* CoFeAs₂O₈ in P4̄: r2SCAN+U density 3.17 g/cm³